First-principles data

DFT-PBEsol predicts that Pb₂STe (space group Pmmn, #59) (remark: doubtful: the gap is so narrow that the bands may be inverted) has a direction-averaged hole mass mh (harmonic mean) of 0.115 m₀. DFT-PBEsol gives CdZn2S2Se (space group P3m1) a direction-averaged hole mass mh (harmonic mean) of 0.297 m₀. DFT-PBE predicts that Cd3HgZnTe5 (space group Cm) has a direction-averaged hole mass mh (harmonic mean) of 0.122 m₀. DFT-PBE gives PbZnSeTe (space group R3m, #160) a direction-averaged hole mass mh (harmonic mean) of 0.413 m₀. PBE+D3(BJ) predicts that Mo4S6SeTe (space group Pm) (+2.25% shear strain between [010] and [001]) has a direction-averaged hole mass mh (harmonic mean) of 0.879 m₀, an E(ε) − E(0) of 0.615 meV/atom and a tangential stress of 0.472 GPa. PBE+D3 gives Ca2SrSnF8 (space group P4mm) a direction-averaged hole mass mh (harmonic mean) of 1.461 m₀. DFT-PBEsol gives Ga₂B₃P₅ (space group Imm2, #44) (-1.2% uniaxial strain parallel to [001]) (remark: doubtful) a direction-averaged hole mass mh (harmonic mean) of 0.272 m₀. DFT-PBE gives BiSeCl (space group Pnma) a direction-averaged hole mass mh (harmonic mean) of 1.053 m₀. DFT-PBE predicts that Ge₂N₂O (space group Cmc2₁, #36) (+3% biaxial strain in (001), no Poisson relaxation) (remark: doubtful) has a direction-averaged hole mass mh (harmonic mean) of 2.681 m₀ and an E(ε) − E(0) of 15.49 meV/atom. DFT-r2SCAN gives Ca₂Mg₄AsBi₃ (space group P3m1, #156) a direction-averaged hole mass mh (harmonic mean) of 0.191 m₀. DFT-PBEsol predicts that Pb₂TiZrO₆ (space group Amm2, #38) has a direction-averaged hole mass mh (harmonic mean) of 0.544 m₀. revPBE gives Hf₄S₇Se (space group P3m1, #156) (biaxially strained by -2.25% in the (0001) plane) a direction-averaged hole mass mh (harmonic mean) of 0.322 m₀. DFT (LDA) gives Ge₃Si₇ (space group Cm, #8) a direction-averaged hole mass mh (harmonic mean) of 0.185 m₀, a G_VRH of 60.60 GPa, a VRH Young's modulus of 148.3 GPa, a VRH Poisson's ratio of 0.224 and a Vickers hardness HV from an empirical formula of 9.151 GPa. r2SCAN+D3(BJ) gives Al₂SeS (space group R3m, #160) (same cell size and shape as Ga₂SeS) a direction-averaged hole mass mh (harmonic mean) of 0.527 m₀. DFT-PBE predicts that HfSi3C4 (space group P3m1) (at 3 GPa) has a direction-averaged hole mass mh (harmonic mean) of 0.395 m₀. DFT (LDA) predicts that WO₂F₂ (space group Pmc2₁, #26) (biaxially strained by +2% in the (100) plane) has a direction-averaged hole mass mh (harmonic mean) of 1.727 m₀, an E(ε) − E(0) of 9.706 meV/atom and a half-trace of the in-plane stress tensor (compression negative) of 3.877 GPa. PBE+D3(BJ) predicts that WMoSe3Te (space group P3m1) (-3.6% biaxial strain in the (0001) plane, other dimensions held) has a direction-averaged hole mass mh (harmonic mean) of 2.047 m₀, an E(ε) − E(0) of 40.05 meV/atom and a half-trace of the in-plane stress tensor (compression negative) of -9.150 GPa. DFT-PBEsol predicts that GeTiO₄ (space group P-4m2, #115) (remark: doubtful) has a direction-averaged hole mass mh (harmonic mean) of 1.717 m₀. DFT (LDA) predicts that Mg3CdO4 (space group P2/m) has a direction-averaged hole mass mh (harmonic mean) of 1.088 m₀. DFT-PBEsol predicts that Pb₃Zn₃S₅Se (space group P3m1, #156) has a direction-averaged hole mass mh (harmonic mean) of 0.588 m₀. DFT (LDA) predicts that Sc3AlO6 (space group R-3) has a direction-averaged hole mass mh (harmonic mean) of 2.458 m₀. mBJ gives CdZnAl₄O₈ (space group F-43m, #216) (under 20 GPa) a direction-averaged hole mass mh (harmonic mean) of 1.138 m₀. DFT (LDA) gives Ge2Ga2O5 (space group P-3m1) (at 0.5 GPa) a direction-averaged hole mass mh (harmonic mean) of 1.012 m₀. DFT-PBEsol gives Rb₂BaMgP₂O₈ (space group P-3m1, #164) (remark: doubtful) a direction-averaged hole mass mh (harmonic mean) of 2.257 m₀.